We ran r2SCAN+rVV10 on the etch step (*N)2(*NH)TiF + HF(g) → (*N)2TiF2···*NH2 (HF adding across the Ti-N back bond (to *NH); Ti in place of the reacting Si atom) on β-phase Si3N4 (0001) surface functionalized with NH2 at 6.0 groups/nm² and NH at 6.0 groups/nm² (A_cell = 1.50 nm²) (remark: charges from the smooth valence density) and found that its net Bader charge on the atoms originating from the gas at the transition state is -0.06 e and its sum of the Bader charges of the atoms from the gas phase (products adsorbed) is -0.22 e.
When the etch step (*O)2SiF2 + PF3(g) → (*O)SiF3 + *OPF2 (PF3 breaking the Si-O back bond; once the site has reacted with 1 HF) on α-cristobalite SiO2(101) slab terminated by 4.9 single Si–OH groups per nm² of surface (A_cell = 1.63 nm²) is calculated with r2SCAN+rVV10 (remark: charges from the smooth valence density), the net Bader charge on the atoms originating from the gas at the transition state is -0.12 e and the sum of the Bader charges of the atoms from the gas phase (products adsorbed) is -0.09 e.
We ran r2SCAN+rVV10 on the etch step HF(g) → F (on 1 Zr) + H (on 1 O) (HF splitting its H-F bond, starting over Zr and O) on fluorinated monoclinic ZrO2(-111), with 18.0 F per nm² (1.33 nm² cell) (remark: the surface is metastable, as it has a lower form; charges from the smooth valence density) and found that its net Bader charge on the atoms originating from the gas at the transition state is 0.04 e.